Calculated properties

According to r2SCAN meta-GGA, V_O with added Se near the a-SiO$_{2}$/a-InGaZnO$_{4}$ interface (model 2) (a-InGaZnO$_{4}$ side of interface 1, d = 1.2 Å) (remark: one site in one model; the glass itself may hold the carrier; its depth differs with its charge; the same calculation in HSE06 missed its lab check) has a transition level above valence band of amorphous InGaZnO4 (+2/0) of 0.76 eV.
According to HSE06 hybrid DFT, O vacancy with added H near the amorphous Al$_{2}$O$_{3}$/amorphous InGaZnO$_{4}$ interface (a-Al$_{2}$O$_{3}$ side of interface 2, d = 2.0 Å) (remark: one site in one model; a metastable level; the passivant doesn't stay bonded at the defect; includes a wider rearrangement of the stack; this method missed its lab check) has a transition level above valence band of amorphous InGaZnO4 (+2/+1) of 1.84 eV.